Computed values

When a regular Si-Si bond with added H near the interface of Si4O5N2 on Si(001) (1.0 Å from interface 1 on the Si side) is calculated with HSE06 hybrid DFT (remark: one site in one model; the defect moves or rebonds away from this site; this method missed its lab check), the a_iso (29Si, atom with the most spin, q = 0) is -119.0 MHz. We ran r²SCAN+rVV10//rev-vdW-DF2 on the reaction CHCHCCHC* + O* → CCHCCHC* + OH* on Rh(111) (remark: not checked against measurements; the slab's lower magnetic state isn't used) and found that its Δ_rE for separately adsorbed species is 0.55 eV. When aluminum vacancies in zinc-blende AlAs (defect charge -3, concentration 1e20 cm⁻³, carrier-phonon scattering not included) is calculated with PBEsol (partly with r²SCAN force constants) + T-matrix and Boltzmann transport (remark: the same calculation in r2SCAN missed its lab check on dopants that give free carriers; the defect's scattering is probably a little low; the change in the bonds probably reaches beyond the atoms calculated; a lower structure may have been missed; this charge state may not be the stable one), the phonon thermal conductivity at 200 K is 31.9 W/m-K, the phonon thermal conductivity at 400 K is 19.3 W/m-K and the phonon thermal conductivity at 600 K is 14.2 W/m-K. When an O atom (bonded to 2 In and 2 Zn; 3.76 Å from the defect) at an O vacancy holding two H (charge +2; as one H on metal and a hydroxyl; the missing O was bonded to 1 In and 3 Zn; nearest metals Zn at 1.8 Å, In at 2.0 Å, Zn at 2.4 Å, Zn at 2.4 Å and In at 3.6 Å) in amorphous In-Ga-Zn-O (In:Ga:Zn = 5:1:6) is calculated with LAK on r²SCAN geometries (remark: such values missed their lab check; a learned potential made the glass; includes a lasting rearrangement of the glass), the ¹⁷O QCC (C_Q) is -2.56 MHz. When O_N–O_N in zinc-blende BN (charge 0, atom: B with 1 O at 1.49 Å, 2 N at 1.58 Å and 1 B at 1.72 Å, 1.5 Å from the defect) is calculated with PBEsol ΔSCF on r²SCAN geometries (remark: such values missed their lab check, which had only other elements), the B 1s core-level shift (CLS) referenced to the ideal bulk crystal is -1.16 eV. We ran scalar-relativistic ωB97M-V on an isolated pair of neutral Fe and Ba atoms (lowest electronic state found, relative to the separate atoms) (remark: not checked against measurements) and found that its V(r = 2.2 Å) is 0.866 eV. We ran r²SCAN+rVV10//rev-vdW-DF2 on I loss from cyclo[CH(SiI3)CHCHCHCH]* to the surface, giving cyclo[CH(SiI2)CHCHCHCH]* + I*, on Co/Si-terminated CoSi(100) (remark: not checked against measurements; a bond is so stretched that an adsorbate may be little more than its pieces; the slab's lower magnetic state isn't used) and found that its Δ_rE for separately adsorbed species is -2.22 eV. When the reaction CH3NH2* → CH2NH2* + H* on Al-terminated RuAl(100) is calculated with RPBE//rev-vdW-DF2 (remark: not checked against measurements; the program warned about an electronic state), the Δ_rE for separately adsorbed species is 0.07 eV. When Ir migration by the vacancy mechanism in Al3Sc [Pm-3m] (on Al's site, paired with a vacancy of Al) is calculated with PBEsol on r²SCAN geometries (remark: not checked against measurements; activation energies built on it missed their lab check), the E_m (3D) is 1.92 eV and the highest transition-state energy among the impurity hops, referenced to the ground-state impurity–vacancy complex is 1.92 eV. When the second intermediate in the aqueous cleavage of the Si-H bond of Si(SiH3)(PH2)(OH)-H (a cluster model of silicon with phosphorus) by F⁻ (3 further explicit waters, etchant at 1 mol/L, associative path; at this point: with the bond broken and a new group on the center) is calculated with ωB97M-V/SMD//B3LYP-D4, the partial charge on the central Si from IAO population analysis is 1.23 e, the leaving-hydrogen IAO charge is -0.60 e and the Wiberg bond order (WBO) of the new silicon–fluorine bond is 0.59. When HCl-treated bixbyite In2O3(111) (bare before treatment, 1.7 HCl/nm² adsorbed) (simulation cell with a 1.78 nm² cross-section parallel to the surface) is calculated with HSE06//r²SCAN+rVV10, the VBM position of the slab on the absolute vacuum scale is -7.17 eV and the LUMO level of the slab relative to vacuum is -4.73 eV. We ran optB88-vdW//r²SCAN+rVV10 on tetrakis(dimethylamido)molybdenum adsorbed on amorphous MoO3, OH coverage 4.1 nm⁻² (native MoOx model) (cell footprint 1.46 nm²) (remark: not checked against measurements; one patch of a glass that a learned potential made) and found that its molecular adsorption energy (negative if bound) is -3.62 eV. We ran PBEsol on r²SCAN geometries on Ni_W in cubic NW [Pm-3m] (chemical potentials bounded by the elemental phases or spontaneous vacancy formation, competing compounds not considered) (remark: not checked against measurements) and found that its dissolution energy of Ni from bulk Ni (W-rich) is 2.58 eV and its dissolution energy of Ni from bulk Ni (N-rich) is 1.48 eV. When tungsten impurity atoms dissolved in cubic CTa [Fm-3m] (chemical potentials bounded by the elemental phases or spontaneous vacancy formation, competing compounds not considered) is calculated with optB86b-vdW on r²SCAN geometries (remark: the same calculation in r2SCAN missed its lab check), the equilibrium activation energy Q for diffusion via Ta vacancies in the Ta-rich limit, measured from its lowest-energy site is 8.06 eV and the equilibrium E_a for Ta-vacancy-assisted diffusion from the ground-state site, C-rich is 7.46 eV. We ran ωB97M-V/C-PCM//B3LYP-D4 on Ge–Te oxidation by Br2(aq) in GeTe modeled as the GeH2(OH)-TeGeH3 cluster (3 extra explicit H2O, [etchant] = 1 M, multistep oxidation pathway) (remark: this method missed its lab check; the vibrations don't confirm a saddle) and found that its Gibbs energy of the second transition state relative to the separated reactants (Ge-O forms, Ge-Te breaks and Br-Br breaks, 25 °C) is -20.7 kJ/mol. We ran ωB97M-V/C-PCM//B3LYP-D4 on ethylenediamine-assisted hydrolysis of the Ge–Si bond in GeH2(SiH3)-SiH3 (SiGe cluster model) in aqueous solution (reactants plus 3 explicit H2O, etchant conc. 1 M, direct non-adduct route) (remark: this method missed its lab check; rough, as its top isn't a saddle; ωB97M-V's barriers for Ge and SiGe are far above those from measured etch rates) and found that its effective activation Gibbs energy at 25 °C (maximum rise above the lowest preceding minimum, reactants included) is 149.7 kJ mol⁻¹ and its log10 of the Eyring rate constant per bond (s⁻¹) at 25 °C and 1 M etchant is -13.4.